Simulation summary

We ran r2SCAN on Sr4AlGa3O10 [Fmm2, no. 42] and found that its calculated smallest direct gap is 2.594 eV.

We ran SevenNet-l3i5 (machine-learned potential) on K2NaInF6 [I4/m, no. 87] (remark: without LO-TO splitting) and found that its highest optical phonon frequency at Γ is 474 1/cm.